When Ag2InSe2S (010) (Cc) (d_slab = 6.2 Å) is calculated with r²SCAN+D3(BJ)-ATM (remark: doubtful: it includes the strain energy of another functional's geometry), the surface energy is 0.54 J/m².
We ran BEEF-vdW on a neutral gallium antisite on the tantalum site (GaTa) (3-fold site) in Ta5GaB2 (Fmmm) (32-atom cell, μi = μi(pure element)) and found that its E_form is 2.42 eV.
When a copper-on-magnesium substitution (CuMg) in MgNi2In (P4/mmm) (on 1 of 8 sublattice sites) is calculated with r2SCAN, the lattice parameter a is 4.183 Å, the length of lattice vector c is 3.244 Å, the avg. dopant–NN distance (8 neighbors) is 2.568 Å and the volumetric strain based on volume per atom is -1.236 %.
We ran r2SCAN on a neutral Se vacancy (site 2 of 2) in Pd3Se4 (R-3m) (28-atom cell, Pd-rich) (remark: doubtful: it includes the strain energy of another functional's geometry) and found that its E_form is 0.48 eV.
We ran HSE06 on a neutral Ca-on-Cd antisite in CaH2CdO2Cl2 (P3m1) (32-atom cell, from the pure elements) and found that its E_form is -4.25 eV.
We ran HSE06 on Cs2KRhCl6 (Fm-3m) and found that its volume is 30.8 A^3/atom.
When Rb2PdBr4Cl2 (101) (I4/mmm) (d_slab = 11.8 Å) is calculated with sX-LDA, the ionization potential (IP) is 6.96 eV.
We ran optB88-vdW on a tin-on-tungsten substitution (SnW) in BaW4O12 (Im-3m) (on 1 of 8 sublattice sites) and found that its DOS near EF (about ±0.4 eV) is 0.093 states/eV per atom.
When a nanosheet of CdAt2 (R-3m) (layer count 1) is calculated with rVV10, the ΔHf is -0.49 eV per atom.
When Co5Si (110) (P4/mmm) (d_slab = 3.6 Å) is calculated with HISS (remark: doubtful: the cells may be in different spin or electronic states, so their differences needn't come from the stated change), the magnetization M is 1.56 Bohr magnetons per atom.
We ran r²SCAN+D3(BJ) on a vanadium-on-palladium substitution (next to 5 Pd and 5 Ti) in Ti3Pd5 (P4/mmm) (on 1 of 20 sublattice sites) and found that its DOS near EF (about ±0.4 eV) is 0.641 states/eV per atom, its spin polarization near EF is 3.65 %, its total spin moment per cell is 4.138 μB and its maximum local spin moment is 2.255 μB.
We ran PBEsol on Ba2ZnReO6 (Fm-3m) (remark: doubtful: the moment doesn't fit the electron count, so bands are partly filled on this k-mesh) and found that its maximum local spin moment is 0.469 μB.
When a neutral niobium vacancy (VNb) in NbPtCu (P-6m2) (36-atom cell, μi = μi(pure element)) is calculated with PET-OMAD-S (machine-learned potential), the E_form is 3.18 eV.
When a nickel-on-ruthenium substitution (NiRu) in YRuP (P-62m) (on 1 of 9 sublattice sites) is calculated with LDA (remark: doubtful: it includes the strain energy of another functional's geometry), the substitution energy E_sub is 0.44 eV.
When a phosphorus-on-carbon substitution (PC) (site 3 of 3) in Ti4Cr2C3N3 (P3m1) (on 1 of 12 sublattice sites) is calculated with HISS, the total spin moment per cell is 14.71 μB and the maximum local spin moment is 2.651 μB.
When Zr4CN3 (110) (P4/mmm) (d_slab = 9.2 Å) is calculated with rVV10, the vacuum work function is 2.70 eV.